Simulation summary

1. Ni2Cu3Pt3Al2 (Pm): DFT (LDA) theoretical band gap 0.00 eV
2. K2MgCl2I2 (I4/mmm), at 1.5 GPa: MACE-MPA-0 (machine-learned potential) cell volume per atom 31.1 A^3/atom
3. ordered K0.5Rb0.5CdRuCl6 (C2): DFT (r2SCAN) density of states N(E) averaged over approximately E_F ± 0.4 eV 0.440 states/eV per atom, spin polarisation of the electronic states near the Fermi level -95.18 %, largest local spin magnetic moment μ_spin 0.788 μB
4. RuSbP (Pmn21): mTASK theoretical band gap 0.36 eV